The reaction Zn* + 2 F* + Hacnac(g) → Zn vacancy + ZnF(acnac)(g) + HF(g) (acnac = 4-iminopent-2-en-2-olate) at a top Zn atom (originally bonded to 4 F and 1 O) on fluorinated wurtzite ZnO(10-10), with 11.9 F per nm² (1.34 nm² cell) was studied in RPBE//r2SCAN+rVV10 (remark: r2SCAN+rVV10 missed its lab check on which materials etch; the surface is metastable, as it has a lower form), where its overall reaction energy per atom removed equals 1.09 eV. Within RPBE//r2SCAN+rVV10, the reaction Hf* + 4 F* + 3 SiH4(g) → Hf vacancy + HfH3F(g) + 3 SiH3F(g) at a top Hf atom (originally bonded to 5 F and 1 O) on amorphous HfO2 surface with an F coverage of 6.7 nm⁻² (1.19 nm^2 surface supercell) (remark: r2SCAN+rVV10 missed its lab check on which materials etch; one patch of a glass that a learned potential made; the surface is metastable, as it has a lower form) is found to have an overall reaction energy per atom removed of 5.08 eV. The reaction Al* + 3 F* + HNMe2(g) → Al vacancy + AlF2(NMe2)(g) + HF(g) at a top Al atom (originally bonded to 5 F) on (11-20) surface of α-AlF3 (1.39 nm^2 surface supercell) was studied in ωB97M-V//r2SCAN+rVV10 (remark: r2SCAN+rVV10 missed its lab check on which materials etch), where its overall reaction energy per atom removed equals 4.92 eV. Within RPBE//r2SCAN+rVV10, the reaction Al* + 3 F* + 2 SiH4(g) → Al vacancy + AlH2F(g) + 2 SiH3F(g) at a top Al atom (originally bonded to 3 F and 3 O) on fluorinated α-Al2O3(0001) with 10.2 F/nm² (reconstructed surface, 1.37 nm² cell) (remark: r2SCAN+rVV10 missed its lab check on which materials etch; the starting site has a lower form; the surface has many rebuilt forms, and lower ones may exist) is found to have an overall reaction energy per atom removed of 3.99 eV.